Simulation summary

Compound	Space group	System	Method	Remark	Result
(101̄0)-oriented β-Si₃N₄ with 4.5 NH₂ and 4.5 NH surface species per nm²	-	band of the antisymmetric N-H stretch of hydrogen-bonded NH2 bonded to Si (one mode per cell) at the reacting site after the step N-H* + HfCl4 → N-HfCl3* + HCl, 1.3 nm² cell	r²SCAN+rVV10	such values missed their lab check in r2SCAN+rVV10; the product may have lower forms; rough for a hydrogen-bonded group	anharmonicity-corrected wavenumber (Morse model) 3377 cm-1
ZrSiO₄	I4₁/amd	vacancy on the silicon sublattice (V_{Si}), net spin 1 μB at charge -3 and 0 μB at charge -4	HISS	one charge is never the lowest (negative U); this method missed its lab check	(4−/3−) CTL above the VBM 3.53 eV; (4−/3−) CTL below the CBM 3.89 eV
amorphous In-Ga-Zn-O (In:Ga:Zn = 1:3:2)	-	defect-free	LAK on r²SCAN geometries	such values missed their lab check; a learned potential made the glass	¹⁷O C_Q magnitude averaged over sites and over 8 quenched models 3.92 MHz; site-averaged absolute NQCC (C_Q) of O-17, minimum among 8 quenched structures 3.66 MHz; average absolute oxygen-17 quadrupole coupling constant C_Q (largest of 8 quenched samples) 4.13 MHz; 1σ inter-sample scatter of the mean ¹⁷O NQCC magnitude, C_Q, over 8 quenched models 0.14 MHz; average absolute ⁶⁷Zn quadrupole coupling constant C_Q over 8 quenched models 22.1 MHz; mean size of the quadrupole coupling C_Q of ⁶⁷Zn, lowest of 8 quenched samples 20.3 MHz
CHCHNH surface species on a NiAl(100) slab with aluminum termination	-	-	rev-vdW-DF2	this method missed its lab check	formation energy relative to CH₄(g), NH₃(g) and H₂(g) 0.64 eV
GaP	-	arsenic–vacancy pair moving on the phosphorus sublattice, path: the lowest for long-range travel, charge +1	r2SCAN	not checked against measurements	lowest eigenvalue of the saddle-point elastic dipole tensor relative to the orientation-averaged ground state (positive for lattice expansion) -7.9 eV; intermediate principal value of the saddle-point elastic dipole tensor relative to the orientation-averaged ground state (positive = expansive) -0.8 eV; largest principal value of the saddle-point elastic dipole tensor relative to the orientationally averaged ground-state dipole tensor (positive for lattice expansion) 16.5 eV
m-HfO₂	-	carbon dopant on an oxygen site next to an yttrium dopant on a hafnium site (C_{O}–Y_{Hf}), in its lowest form at each charge	DD-r²SCAN	the supercell may bias an open shell's anisotropy; not checked against measurements	lowest eigenvalue of the elastic dipole tensor in charge state +2, with the Fermi level at the VBM (positive for lattice expansion) -2.1 eV; middle eigenvalue of the elastic dipole tensor, charge state +2, EF at the valence band maximum (positive for lattice expansion) 10.9 eV; highest elastic dipole principal value for the defect with charge +2, Fermi level at the top of the valence band (expansion positive) 13.1 eV
Cu	Fm3̄m	Br–vacancy complex, Br next to 12 Cu	r2SCAN	rough, from a coarse k-mesh	relaxation volume 12.6 Å³
amorphous Al₂O₃ with 7.2 OH/nm²	-	band of the Al-O stretch of OH bonded to Al (mixed with the motion of the slab's own bonds; bend of OH bonded to Al; the lower in wavenumber of 2 such; one mode per cell) at the reacting site before the step O-H* + HfCl4 → O-HfCl3* + HCl, 1.1 nm² cell	r²SCAN+rVV10	one small patch, and a learned potential made the glass; other bonds also changed, which the equation doesn't show; less sure, as it couples to atoms that were held	relative weight of the specified vibration in the band 38 %
transition state for diffusion of H into the Al-terminated γ-TiAl(110) surface	-	indices of the four-atom cell, the most weakly bound atom of an adsorbed layer of 10.2 H atoms/nm² (7 per cell), with the others left on the surface, between its most stable site up to 2.15 Å deep and that 2.15 to 5 Å deep	rev-vdW-DF2	-	vertical position of H above the clean surface's outermost atoms -4.69 Å; H–Al NN distance 1.71 Å; H–Ti NN distance 1.73 Å; d(H–H) to the nearest other atom of the adlayer 4.78 Å; Bader net atomic charge Q(H) -0.88 e
ZrHfO₄	Pc	manganese dopant on a hafnium site (Mn_{Hf}), polar orthorhombic phase, Hf and Zr in alternate (001) planes, charge -2, spin 5/2, about C1 symmetry, nucleus: Zr with 7 O at 2.06 to 2.26 Å, 3.43 Å from the atom with the most spin	PBEsol on HSE06 geometries	-	atomic spin population (Voronoi partitioning) 0.005 electrons
zinc-blende SiGe	-	boron dopant on a silicon site next to a vacancy on the silicon sublattice (B_{Si}–V_{Si}), an ordered alloy, net spin 0 μB at charge +1 and 1 μB at charge 0	DD-r²SCAN	the same atoms are lower as another defect; the carrier changes its orbital on the way; such barriers missed their lab check, and real ones can be far lower	Eb (Marcus), electron capture, q = +1 2.22 eV; classical hole capture barrier at charge 0 from the configuration coordinate diagram 0.00 eV; Marcus barrier for hole capture in charge state 0 0.00 eV
AlRh	Pm3̄m	vacancy-assisted lanthanum migration, on Al's site, paired with a vacancy of Al	RPBE on r²SCAN geometries	not checked against measurements; an upper bound; activation energies built on it missed their lab check	migration barrier in all three dimensions 1.92 eV; highest transition-state energy among the impurity hops, referenced to the ground-state impurity–vacancy complex 0.20 eV
C_O + F near the interface of amorphous HfO₂ on amorphous InGaZnO₄	-	6.1 Å into the amorphous InGaZnO4 from interface 1	r2SCAN	one site in one model; includes a wider rearrangement of the stack; an unsure charge correction; not checked against measurements	DFT reaction energy of passivation against F₂ molecules, EF at mid-gap in amorphous InGaZnO₄ (negative values exothermic) -3.29 eV; passivation reaction energy at the midgap Fermi level of amorphous InGaZnO₄, HF consumed and 1/2 H₂ formed (negative if exothermic) -0.47 eV
bilayer of MoSiGeN4 (N-Si-N-Mo-N-Ge-N from the bottom) in AbBcBbA BaAcAaB stacking	-	sites lettered from the bottom, anions in capitals	HSE06 on r²SCAN+rVV10 geometries	not checked against measurements	calculated band-gap energy 1.28 eV
reaction Mo(CH2CHCH2)Cp(CO)2* → Mo(CH2CHCH2)Cp(CO)* + CO* on Mo(321) precovered with 10.8 O per nm²	-	1.67 nm² cell	r²SCAN+rVV10//rev-vdW-DF2	the same calculation in rev-vdW-DF2 missed its lab check on clean surfaces' barriers; the barrier may be far too high, as the path may not begin at the reactant's lowest pose; the saddle has no imaginary mode on a rigid slab; the clean surface was searched harder than the layer; it binds differently on the clean surface	TS energy shift, covered minus clean surface, gas-referenced 5.96 eV
GaInZnO₄	R3m	erbium dopant on a gallium site (Er_{Ga}), ordered model, neutral, 1e20 defects/cm³	r²SCAN + T-matrix and Boltzmann transport	this method missed its lab check; the real, disordered material conducts heat much less well	mean phonon-defect scattering rate at 2 THz (force-constant perturbation only) 2.6 ns⁻¹
near-interfacial H_i defect in the a-SiO₂/single-layer MoS₂ heterostructure	-	0.4 Å into the monolayer MoS2 from interface 2, bonded to 1 O at charge +1, bonded to 1 S at charge -1, Fermi level at the VBM of monolayer MoS2, against H2 molecules	HSE06+D3(BJ)	one site in one model; not converged with the cell's size; not checked against measurements	E_f (q = -1) 3.24 eV
bare Ta(110)	-	surface Ta atom (bonded to H and 10 Ta, and to C and Si of the adsorbate; 0.1 Å above the adsorbate-free surface's top heavy atom) beside reacted SiMe2(NMe2)2 (split into C4H12NSi (on Ta), C2H5N (on Ta) and H (on Ta)), coverage 0.81 per nm²	r²SCAN+rVV10	other products may be lower	Ta–H bond length 2.31 Å; shortest Ta-Ta bond distance 2.82 Å; maximum bond distance r_max(Ta–Ta) 3.33 Å; d(Ta–C_ads) 2.78 Å; d(Ta–Si_ads) 2.80 Å
hexagonal BN	-	oxygen dopant on a nitrogen site next to an oxygen dopant on a nitrogen site (O_{N}–O_{N}), at the measured lattice, charge +1, spin 1/2, about Cs symmetry, nucleus: N with 3 B at 1.44 Å, 3.11 Å from the atom with the most spin	r²SCAN on HSE06 geometries	-	¹⁴N nuclear quadrupole coupling constant -0.10 MHz; atomic spin population (Voronoi partitioning) 0.047 electrons
InP	-	titanium dopant on an indium site (Ti_{In}), net spin 0 μB at charge +1 and 1 μB at charge 0	HISS	such values missed their lab check	FWHM at 0 K of the luminescence from electron capture by a centre of charge +1 0.20 eV
reaction Hf(CH2)(CH3)Cp2* → Hf(CH3)Cp2* + CH2* on Si-terminated HfSi(210) (axes b < c < a)	-	-	RPBE//rev-vdW-DF2	this method puts whole depositions too far uphill	reaction energy with each species adsorbed separately 0.23 eV
pristine (101̄0) face of AlN	-	ordered monolayer of the thiol C11H22S (R-SH → RS* + H*, R = undec-10-enyl, H* on a surface anion)	rev-vdW-DF2	this kind of calculation missed its lab check	energetically most favorable coverage on a per-molecule basis (out of 2.59, 3.24 and 4.32) 3.24 molecules/nm²
(100) facet of HfF₄	-	ligand transfer F* + SiI4 → I* + SiFI3, which hands I to a top Hf atom (originally bonded to 6 F), 1.52 nm² cell	rev-vdW-DF2//r²SCAN+rVV10	r2SCAN+rVV10 missed its lab check on barriers	intrinsic barrier from the adsorbed state 0.99 eV; ETS − E_separated reactants 0.50 eV; reverse barrier height referenced to the adsorbed products 0.83 eV
bare ZnS(110) of the F4̄3m zinc-blende polymorph	-	etch step *SH + *SH → *S + H2S(g) (H2S forming from SH and a neighbouring SH; once the site has reacted with 2 HCl), 1.22 nm² cell	HSE06-D3(BJ)//r²SCAN+rVV10	not checked against measurements; other bonds change too; the initial surface may have a lower form	ΔEr for forming the adsorbed products, before they desorb 0.56 eV
fully NH-covered TiN(111), with NH on the N sites that continue the bulk lattice	-	surface N atom (bonded to H, and to C of the adsorbate; accepting 2 H bonds from N; 2.0 Å above the adsorbate-free surface's top heavy atom) beside reacted CO2 (turned into CHNO2 (with NH from the slab, on Ti)), coverage 1.08 per nm²	r²SCAN+rVV10	an idealized termination; other products may be lower	N–H bond length 1.02 Å; d(N–C_ads) 1.30 Å; closest H···acceptor contact distance in hydrogen bonds received from N–H groups 1.92 Å
amorphous In-Ga-Zn-O (In:Ga:Zn = 1:3:6)	-	Zn atom (bonded to 4 O at 1.87 to 1.99 Å), defect-free, quenched sample 8	HSE06 on r²SCAN geometries	such values missed their lab check; a learned potential made the glass; the sign means little, as η is near 1	QCC C_Q for Zn-67 21.0 MHz
clean Ni(111)	-	ordered monolayer of the phosphonic acid C12H11O3P (R-PO(OH)2 → RPO3H* + ½ H2, R = biphenyl-4-yl), 4.81 molecules per nm², 2 per cell	r²SCAN+rVV10 on rev-vdW-DF2 geometries	not checked against measurements; uncertain by about 0.2 μB	spin moment of the ferromagnetic slab after coating minus that before 0.2 μB per molecule
PF₃* dissociation to PF₂* and F* on NiSi(010) with mixed Ni/Si termination (indexed with b < a < c)	-	-	optB88-vdW//rev-vdW-DF2	not checked against measurements	reaction energy with each species adsorbed separately -1.06 eV
interstitial In near the interface of amorphous Al2O3 on amorphous InGa3Zn2O8	-	4.9 Å into the amorphous Al2O3 from interface 2, bonded to 5 O at charge +3, bonded to 2 O at charge +1	HSE06	one site in one model; one charge is only metastable; includes a wider rearrangement of the stack; the defect moves or rebonds away from this site; this method missed its lab check; includes rebonding	configuration-coordinate difference ΔQ between the +3 and +1 charge states 15.3 amu^½ Å
cyclo[CCCCHCH] on the Al-terminated D0₂₃-ZrAl₃ (110) facet	-	-	optB88-vdW//rev-vdW-DF2	the same calculation in rev-vdW-DF2 missed its lab check	reaction energy of formation from gaseous CH₄ and gaseous H₂ 6.43 eV
aqueous-phase reaction between H₃PO₄ and SiF(OH)₂(CH₂SiH₃) giving SiF(OH)₂(OP(O)(OH)₂) and SiH₃(CH₃)	-	undissociated molecules at 1 mol/L in pure water, no explicit solvent	ωB97M-V/C-PCM//B3LYP-D4	checked against only a few measurements	free-energy change ΔG from reactants to products at 25 °C -82.3 kJ mol⁻¹
aqueous-phase H2O + Si(OH)₃-Si(OH)₃ step cleaving the Si-Si bond (cluster representation of silicon)	-	3 further explicit waters, in pure water, associative path	LC-ωPBE-D3(BJ)/SMD//B3LYP-D4	this method missed its lab check; the change with temperature is unreliable	log10 k (Eyring, per bond, k in s⁻¹, 80 °C, pure water) -7.1; log10 k (Eyring, per bond, k in s⁻¹, 160 °C, pure water) -5.3